crystal; space group; functional; result
EuRhTeO6; P-31c; r²SCAN; "n(Eu 5d) per atom summed over filled states 1.0; occupied Eu 5d band centre relative to EF -4.33 eV; n(Eu 4f) per atom summed over filled states 6.3; occupied Eu 4f band centre relative to EF -1.04 eV; n(Rh 4d) per atom summed over filled states 7.2; occupied Rh 4d band centre relative to EF -2.39 eV"
Zr2NbBi; P4/mmm, #123; r²SCAN; "n(Bi 6p) per atom summed over filled states 3.5; occupied Bi 6p band centre relative to EF -3.53 eV"
GeSb6Te10; R-3m, #166; r²SCAN+rVV10; "n(Ge 4s) per atom summed over filled states 1.9; VBM-referenced center of mass of the occupied Ge 4s partial DOS -7.58 eV; n(Ge 4p) per atom summed over filled states 2.2; n(Sb 5s) per atom summed over filled states 1.9; VBM-referenced center of mass of the occupied Sb 5s partial DOS -9.23 eV; n(Sb 5p) per atom summed over filled states 2.8"
CaPdCuAs2; I-4m2, #119; r²SCAN; "n(As 4p) per atom summed over filled states 4.0; occupied As 4p band centre relative to EF -4.13 eV"
C16H14Cl2O3; P21, #4; r²SCAN+rVV10; "n(C 2p) per atom summed over filled states 2.7; VBM-referenced center of mass of the occupied C 2p partial DOS -5.22 eV; n(H 1s) per atom summed over filled states 0.6; VBM-referenced center of mass of the occupied H 1s partial DOS -5.71 eV; n(O 2p) per atom summed over filled states 4.4; VBM-referenced center of mass of the occupied O 2p partial DOS -4.96 eV"
IrInSn2; Cmcm, #63; r²SCAN; "n(Sn 5s) per atom summed over filled states 1.4; occupied Sn 5s band centre relative to EF -7.95 eV; n(Sn 5p) per atom summed over filled states 2.5; occupied Sn 5p band centre relative to EF -4.37 eV"
Zr3Mn3Ge2Si; P-62m, #189; r²SCAN; "n(Ge 4p) per atom summed over filled states 3.3; occupied Ge 4p band centre relative to EF -2.96 eV; n(Si 3p) per atom summed over filled states 3.3; occupied Si 3p band centre relative to EF -3.37 eV"
Ba2YBiO6; R-3, #148; r²SCAN; "n(Bi 6p) per atom summed over filled states 1.1; VBM-referenced center of mass of the occupied Bi 6p partial DOS -3.49 eV; n(O 2p) per atom summed over filled states 5.1; VBM-referenced center of mass of the occupied O 2p partial DOS -1.33 eV"
NaTlAs2O6; C2/c; r²SCAN; "n(Tl 6s) per atom summed over filled states 1.8; VBM-referenced center of mass of the occupied Tl 6s partial DOS -2.40 eV; n(Tl 6p) per atom summed over filled states 0.6; VBM-referenced center of mass of the occupied Tl 6p partial DOS -3.55 eV; n(As 4s) per atom summed over filled states 0.6; VBM-referenced center of mass of the occupied As 4s partial DOS -9.34 eV"
Mg4RhPt3; P4/mmm, #123; r²SCAN; "n(Rh 4d) per atom summed over filled states 8.9; occupied Rh 4d band centre relative to EF -1.84 eV; n(Pt 5d) per atom summed over filled states 9.4; occupied Pt 5d band centre relative to EF -3.34 eV"
In2TiCl5; Cm; r²SCAN+U+rVV10; "n(In 5s) per atom summed over filled states 1.9; VBM-referenced center of mass of the occupied In 5s partial DOS -2.51 eV; n(In 5p) per atom summed over filled states 0.8; n(Ti 3d) per atom summed over filled states 2.4; VBM-referenced center of mass of the occupied Ti 3d partial DOS -2.64 eV; n(Cl 3p) per atom summed over filled states 5.4"
YVF7; P21/c, #14; r²SCAN+U; "n(Y 4d) per atom summed over filled states 0.9; VBM-referenced center of mass of the occupied Y 4d partial DOS -4.60 eV; n(V 3d) per atom summed over filled states 2.7; VBM-referenced center of mass of the occupied V 3d partial DOS -4.17 eV; n(F 2p) per atom summed over filled states 5.5; VBM-referenced center of mass of the occupied F 2p partial DOS -3.95 eV"
Sr3Ag4In7; C2/m, #12; r²SCAN; "n(Ag 4d) per atom summed over filled states 9.8; occupied Ag 4d band centre relative to EF -5.21 eV; n(In 5s) per atom summed over filled states 1.3; occupied In 5s band centre relative to EF -5.47 eV; n(In 5p) per atom summed over filled states 2.4; occupied In 5p band centre relative to EF -2.54 eV"
Sr4Mg3Ag2; C2/m; r²SCAN; "n(Ag 4d) per atom summed over filled states 9.9; occupied Ag 4d band centre relative to EF -5.10 eV"
Sc6Ga2C; Fm-3m, #225; r²SCAN; "n(C 2p) per atom summed over filled states 3.4; occupied C 2p band centre relative to EF -3.26 eV"
PbPd2O4; I41/a, #88; r²SCAN; "n(O 2p) per atom summed over filled states 4.8; occupied O 2p band centre relative to EF -4.38 eV"